Simulation summary

r²SCAN molecular dynamics run on Si3N4, recoil event initiated on the nitrogen sublattice, β-Si3N4 structure, on a threefold axis, bonded to 3 Si, 182-atom cell at 0 K, kicked about 3° off the line of one of its bonds, away from that neighbour, 58° from pointing at a bonded neighbour, 92° from the c axis, on a line that passes 1.2 Å from the N atom 2.5 Å ahead, one trajectory after a recoil of 17.2 eV finished: potential energy relative to the perfect crystal at 292.62 fs = 11.00 eV